First-principles data

[transition-state theory on rev-vdW-DF2//r²SCAN+rVV10] silicon (100)-(2×1) with a single hydrogen on each dimer atom, etch step (*Si)2(*SiH)SiF + HF(g) + H2O(g) → (*Si)2SiF2 + *SiH2 + H2O(g) (HF breaking the Si-Si dimer bond, with H2O as the proton's relay), cell area 1.18 nm² (remark: r2SCAN+rVV10 missed its lab check on barriers): log10 k (k in s⁻¹) at 25 °C, starting from the adsorbed state = -5.3, log10 k (k in s⁻¹) at 250 °C, starting from the adsorbed state = 1.7, log10 k (k in s⁻¹) at 600 °C, starting from the adsorbed state = 5.4